Q: What does r2SCAN + T-matrix give for the P_Ga defect in zinc-blende GaAs (charge +1, 1 unpaired electron) (remark: not checked against measurements; the defect's scattering is probably a little low; a charged defect's resonance can depend on the cell's size; leaves out scattering by the defect's spin or reorientation)?
A: The minimum resonant phonon-scattering frequency, sharp or broad, from the phase shifts δ(ω) is 1.5 THz.

Q: What does HSE06 (partly with r2SCAN force constants) + T-matrix give for the Li_Si defect in beta-Si3N4 (charge -3) (remark: not checked against measurements; the defect's scattering is probably a little low; a charged defect's resonance can depend on the cell's size; this method makes the pure crystal's conductivity far too high)?
A: The minimum resonant phonon-scattering frequency, sharp or broad, from the phase shifts δ(ω) is 6.9 THz.

Q: What does r2SCAN + T-matrix give for O on C's site in C (Fd-3m) (charge -1, 1 unpaired electron) (remark: not checked against measurements; leaves out scattering by the defect's spin or reorientation; rough, as its spin state depends on the k-points)?
A: The minimum resonant phonon-scattering frequency, sharp or broad, from the phase shifts δ(ω) is 9.7 THz.

Task: estimate the HSE06 (partly with r2SCAN force constants) + T-matrix result for the O_P defect in zinc-blende BP (charge -1, O relaxed off the site) (remark: not checked against measurements; from a small supercell, whose images affect the defect strongly).
Answer: minimum resonant phonon-scattering frequency, sharp or broad, from the phase shifts δ(ω) 5.0 THz